Simulation summary

* BaCl2, (10-10) film, about 14 Å thick: HSE06@PBE electron affinity 1.79 eV
* (10$\bar{1}$0)-oriented trigonal Zn$_3$SnMg$_2$S$_3$Se$_3$ surface (P31m, #157), film 6.0 angstroms in thickness: PET-OMat-S+D3(BJ) (machine-learned potential) surface energy 0.49 J/m2